First-principles data

## cubic K3Sb [Fm-3m], at 4 GPa
DFT (r2SCAN) results
frequency of the lowest Γ-point optical mode (negative values denote imaginary frequencies): 91.57 1/cm